* W3Si [Pm-3n], on the lattice of Cr3Si: LDA density of states within about 0.2 eV of the Fermi level 0.313 states/eV per atom
* YPt<sub>5</sub> [P6/mmm]: WC+SOC density of states within about 0.2 eV of the Fermi level 0.709 states/eV per atom
* HfTaCN [P3m1], using the HfZrCN cell parameters: WC density of states within about 0.2 eV of the Fermi level 0.201 states/eV per atom, mean Fermi velocity 4.635 10⁵ m/s
* AuIn<sub>2</sub> [Fm-3m], uniaxially strained by +0.5% along [001]: PBE+D3(BJ) density of states within about 0.2 eV of the Fermi level 0.347 states/eV per atom, mean Fermi velocity 11.45 10⁵ m/s, energy relative to the unstrained cell 0.038 meV/atom, uniaxial stress, positive in tension 0.197 GPa
* TaNbSi [P3m1]: PBEsol density of states within about 0.2 eV of the Fermi level 0.485 states/eV per atom, mean Fermi velocity 5.387 10⁵ m/s, shear modulus (Hill average) 38.64 GPa, Young's modulus (Hill average) 107.8 GPa, elastic constant C11 217.7 GPa, elastic constant C12 123.6 GPa
* β-Sn, +2% (001) biaxial strain: PBEsol density of states within about 0.2 eV of the Fermi level 0.487 states/eV per atom, mean Fermi velocity 12.62 10⁵ m/s, Drude plasma energy (mean over directions) 9.147 eV, Drude plasma energy (in the basal plane) 9.457 eV, Drude plasma energy (along c) 8.492 eV, resistivity times mean free path, ρλ (mean over directions) 8.203 10⁻¹⁶ Ω m²
* Ni3InN [Pm-3m]: LDA density of states within about 0.2 eV of the Fermi level 0.371 states/eV per atom
* rocksalt TaC [Fm-3m], P = 4 GPa: PBE density of states within about 0.2 eV of the Fermi level 0.304 states/eV per atom, mean Fermi velocity 9.812 10⁵ m/s